DFT results

amorphous In-Ga oxide (In:Ga = 2:1), Ga atom (bonded to 4 O; 3.90 Å from the defect) at interstitial H (charge -1; as a hydroxyl; nearest metals Ga at 2.4 Å, In at 2.6 Å, Ga at 2.8 Å, In at 3.0 Å and In at 3.1 Å) | r²SCAN (remark: not checked against measurements; a learned potential made the glass; metals trap two of the electrons, and in HSE06 such forms are almost never as stable as charge +1; without the cell's charged background, about 0.2 eV higher per unit of positive charge; with the core hole its sign may differ) | Ga 1s binding energy shift without final-state effects, relative to the Ga average in the defect-free film: -0.28 eV | Ga 1s binding energy shift without final-state effects, relative to the same atom in the absence of the defect: -0.11 eV
MoOF4 adsorbed on Mo(110) already carrying 10.7 F adatoms per square nanometre, periodic surface cell of 1.12 square nanometres | r2SCAN+rVV10//rev-vdW-DF2 (remark: the same calculation in rev-vdW-DF2 missed its lab check on clean surfaces; the layer rearranges into a higher form than its reference, and a lower one may exist; an adsorbed state may be short-lived; the layer has a lower arrangement that the search missed) | adsorption energy ΔE_ads (exothermic negative): -2.99 eV